Calculated properties

r2SCAN with HSE06 band edges gives a Tb_Ba center in 1:2 ordered perovskite Nb2MgBa3O9 (on the 1a site, fractional coordinates 0, 0, 0) (remark: further charges may be stable; 4f levels left out) a trap depth Ec − Et (0/1+) of 0.33 eV.
r²SCAN gives AuLi5O4 (space group C2/m) a gold electric field gradient (Vzz) of 22.8 ×10²¹ V/m², an electric field gradient asymmetry η at the gold nucleus of 0.09, an unsigned quadrupole coupling constant (QCC) of Au of 301 MHz and a highest-frequency Au NQR line of 151 MHz.
r2SCAN+U gives VAlInF6 (space group P312) a F c-axis RMS displacement at 298 K of 0.158 angstrom and an rms displacement of F perpendicular to c at 298 K of 0.132 angstrom.
r²SCAN gives Pt2CaSi (space group Pnma) an electric field gradient asymmetry η at the silicon nucleus of 0.21.
r2SCAN+rVV10 shifted to the HSE06 gap predicts that C9H3BCl4F2N2 (space group P-1) has a n at 589 nm of 2.76.
r2SCAN+rVV10 gives a film of Rb2S3 (110) [Cmc2_1] on Si (111) [Fd-3m] an ideal work of separation of 0.69 J m⁻² and an interface dipole Δ of -1.79 eV.
HSE06 + spin-orbit coupling predicts that CuYSrTe3 (space group Cmcm) has an intrinsic Seebeck coefficient at 600 K of 11 μV/K and an intrinsic Seebeck coefficient at 900 K of -15 μV/K.
r²SCAN predicts that CaYAg (space group I4mm) has an energy above hull (E_hull) of 69 meV per atom, a cohesive energy (E_coh) of 3.18 eV atom⁻¹, a density of states at the Fermi level of 0.69 per eV per atom and a Sommerfeld constant without mass enhancement of 4.86 mJ/(mol K²).
r²SCAN gives the 197Au Mössbauer parameters of Au6Pd12Zr (space group R-3) an Au Mössbauer ΔEQ of 0.19 mm/s, a gold electric field gradient (Vzz) of 1.53 ×10²¹ V/m² and an electric field gradient asymmetry η at the gold nucleus of 0.98.
r²SCAN predicts that ZnCo2V2 (space group P4/mbm) (remark: The state that began with all its spins parallel has lost its moments, and lies 11 meV per spin above this order in r2SCAN, which is far less than parallel spins do in the model. So its spins don't follow the model, and none of these values can be relied on) has a Néel transition temperature of 184 K, a T_ord (mean field) of 232 K, a Curie-Weiss temperature θCW of -64 K and a spin-wave velocity along the fastest direction of 73 km/s.
r²SCAN gives AuPuAs2 (space group P4/nmm) a Pu 6d orbital occupancy per atom of 2.5, a Pu 5f orbital occupancy per atom of 5.3, a centroid of the occupied Pu 5f PDOS (EF = 0) of -1.08 eV, an Au 5d orbital occupancy per atom of 9.6, a centroid of the occupied Au 5d PDOS (EF = 0) of -4.82 eV and an As 4s orbital occupancy per atom of 1.5.
r2SCAN with HSE06 band edges gives Cl on O's site in HgCdO2 (space group C2/m) (in equilibrium with the phases into which the crystal would decompose) (remark: further charges may be stable; The perfect crystal gains by a distortion that a defect or a carrier set off in another calculation, so it is probably unstable at 0 K, and these numbers are for the undistorted form) an E_f(q = +1, EF = E_VBM) of 0.06 eV.